{"compound": "amorphous Ga-Zn oxide (Ga:Zn = 2:1)", "system": "O atom (bonded to 2 Ga and 1 Zn at 1.86 to 2.09 Å), defect-free, quenched sample 8", "method": "DFT (r2SCAN)", "remark": "such values missed their lab check; a learned potential made the glass", "¹⁷O NMR quadrupolar coupling parameter C_Q [MHz]": 5.63, "EFG asymmetry parameter η": 0.79}
{"compound": "amorphous ternary oxide containing indium and zinc in a mole ratio of 1 to 2", "system": "O atom (bonded to 2 In and 2 Zn; 2.91 Å from the defect) at interstitial H (charge -1; as a hydroxyl; nearest metals Zn at 2.2 Å, Zn at 2.2 Å, Zn at 2.6 Å, In at 2.7 Å and In at 2.9 Å)", "method": "LAK on r²SCAN geometries", "remark": "such values missed their lab check; a learned potential made the glass; it may ionize in a larger cell; metals trap two of the electrons, and in HSE06 such forms are almost never as stable as charge +1", "¹⁷O NMR quadrupolar coupling parameter C_Q [MHz]": -1.77}
{"compound": "amorphous oxide with a metal composition of In:Ga:Zn = 2:3:1", "system": "O atom (bonded to 1 In and 2 Ga; 3.40 Å from the defect) at an O vacancy (charge 0; the missing O was bonded to 1 In and 2 Ga; nearest metals Ga at 1.6 Å, In at 1.7 Å, Ga at 2.8 Å, Ga at 3.2 Å and Ga at 3.6 Å)", "method": "DFT (r2SCAN)", "remark": "such values missed their lab check; a learned potential made the glass; includes a lasting rearrangement of the glass", "¹⁷O NMR quadrupolar coupling parameter C_Q [MHz]": 4.30, "EFG asymmetry parameter η": 0.54}
{"compound": "amorphous Ga2O3", "system": "O atom (bonded to 3 Ga; 3.94 Å from the defect) at interstitial H (charge -1; as a hydroxyl; nearest metals Ga at 2.4 Å, Ga at 2.6 Å, Ga at 3.0 Å, Ga at 3.4 Å and Ga at 3.4 Å)", "method": "DFT (r2SCAN)", "remark": "such values missed their lab check; a learned potential made the glass; metals trap two of the electrons; includes a lasting rearrangement of the glass", "¹⁷O NMR quadrupolar coupling parameter C_Q [MHz]": 6.74, "EFG asymmetry parameter η": 0.33}
{"compound": "amorphous ternary oxide containing indium and zinc in a mole ratio of 1 to 1", "system": "O atom (bonded to 2 In and 1 Zn; 3.48 Å from the defect) at an O vacancy (charge 0; the missing O was bonded to 1 In and 3 Zn; nearest metals In at 1.5 Å, Zn at 1.9 Å, Zn at 2.2 Å, Zn at 2.9 Å and Zn at 3.3 Å)", "method": "LAK on r²SCAN geometries", "remark": "such values missed their lab check; a learned potential made the glass", "¹⁷O NMR quadrupolar coupling parameter C_Q [MHz]": 4.68}
{"compound": "amorphous ternary oxide containing indium and zinc in a mole ratio of 5 to 1", "system": "O atom (bonded to 3 In and 1 Zn at 2.07 to 2.19 Å), defect-free quenched configuration #4", "method": "HSE06 on r²SCAN geometries", "remark": "such values missed their lab check; a learned potential made the glass", "¹⁷O NMR quadrupolar coupling parameter C_Q [MHz]": 2.03}
{"compound": "amorphous In-Ga-Zn oxide (In:Ga:Zn = 1:1:2)", "system": "O atom (bonded to 2 Ga and 1 Zn; 2.85 Å from the defect) (the lower in coupling of 2 such) at interstitial H (charge -1; as a hydroxyl; nearest metals Zn at 2.5 Å, Ga at 2.5 Å, Zn at 2.6 Å, Ga at 2.7 Å and Zn at 2.8 Å)", "method": "HSE06 on r²SCAN geometries", "remark": "such values missed their lab check; a learned potential made the glass; metals trap two of the electrons, and in HSE06 such forms are almost never as stable as charge +1; includes a lasting rearrangement of the glass", "¹⁷O NMR quadrupolar coupling parameter C_Q [MHz]": 5.53}
{"compound": "amorphous ternary oxide containing indium and gallium in a mole ratio of 2 to 1", "system": "O atom (bonded to 3 In at 2.08 to 2.20 Å), defect-free quenched configuration #6", "method": "HSE06 on r²SCAN geometries", "remark": "such values missed their lab check; a learned potential made the glass", "¹⁷O NMR quadrupolar coupling parameter C_Q [MHz]": 4.58}
{"compound": "amorphous ternary oxide containing indium and gallium in a mole ratio of 1 to 5", "system": "O atom (bonded to 1 In and 2 Ga; 3.24 Å from the defect) at an O vacancy (charge +2; the missing O was bonded to 3 Ga; nearest metals Ga at 1.9 Å, Ga at 2.2 Å, Ga at 2.8 Å, Ga at 3.0 Å and Ga at 3.3 Å)", "method": "LAK on r²SCAN geometries", "remark": "such values missed their lab check; a learned potential made the glass; includes a lasting rearrangement of the glass", "¹⁷O NMR quadrupolar coupling parameter C_Q [MHz]": 5.60}
{"compound": "amorphous oxide with a metal composition of In:Ga:Zn = 10:1:1", "system": "O atom (bonded to 3 In and 1 Ga; 3.92 Å from the defect) at interstitial H (charge -1; as a hydroxyl; nearest metals Ga at 2.4 Å, In at 2.6 Å, In at 2.7 Å, In at 2.7 Å and In at 3.2 Å)", "method": "HSE06 on r²SCAN geometries", "remark": "such values missed their lab check; a learned potential made the glass; metals trap two of the electrons, and in HSE06 such forms are almost never as stable as charge +1; includes a lasting rearrangement of the glass", "¹⁷O NMR quadrupolar coupling parameter C_Q [MHz]": -2.82}
{"compound": "amorphous In-Ga-Zn oxide (In:Ga:Zn = 4:1:1)", "system": "O atom (bonded to 3 In at 2.04 to 2.22 Å), defect-free, quenched sample 7", "method": "DFT (r2SCAN)", "remark": "such values missed their lab check; a learned potential made the glass", "¹⁷O NMR quadrupolar coupling parameter C_Q [MHz]": 5.07, "EFG asymmetry parameter η": 0.38}
{"compound": "amorphous In-Ga-Zn oxide (In:Ga:Zn = 2:1:3)", "system": "O atom (bonded to 1 In, 1 Ga and 2 Zn; 2.80 Å from the defect) at interstitial H (charge -1; as a hydroxyl; nearest metals Zn at 2.3 Å, Zn at 2.4 Å, Ga at 2.7 Å, Zn at 2.9 Å and Ga at 3.0 Å)", "method": "HSE06 on r²SCAN geometries", "remark": "such values missed their lab check; a learned potential made the glass; it may ionize in a larger cell; metals trap two of the electrons, and in HSE06 such forms are almost never as stable as charge +1; the sign means little, as η is near 1", "¹⁷O NMR quadrupolar coupling parameter C_Q [MHz]": -3.38}